1. KZnF3 (No. 221), lattice parameters set to KCdF3 values: PBEsol computed band gap 3.1 eV
2. NbNiGe2Si2 (No. 5): PET-OMat-S (machine-learned potential) energy of formation 0.0 eV per atom
3. ordered HgSe0.5Te0.5 (No. 160): MACE-MPA-0 (machine-learned potential) elastic constant C44 12.19 GPa, Poisson's ratio (Hill average) 0.337, longitudinal speed of sound in a polycrystal 2.767 km/s, transverse speed of sound in a polycrystal 1.373 km/s, elastic Debye temperature 141.4 K
4. Fe3Co3Pt2 (No. 47), uniaxial ε_[100] = +2.25%, ε_⊥ = 0: LDA density of states within about 0.2 eV of the Fermi level 1.216 states/eV per atom, spin polarisation near the Fermi level -33.20 %, largest spin moment on one atom 2.606 μB
5. Re2Pt2SnSb (No. 160): SCAN density of states within about 0.2 eV of the Fermi level 0.691 states/eV per atom, spin polarisation near the Fermi level -5.10 %, largest spin moment on one atom 1.535 μB
6. auricupride (AuCu3), under uniaxial strain of +3% in the [001] direction: AM05 (remark: without LO-TO splitting) top optical phonon 247 cm⁻¹
7. VRuSi (Ima2): PBE volume 14 Å³ per atom
8. ordered Zr0.75Hf0.25O2 (No. 38): PBE volume 11 Å³ per atom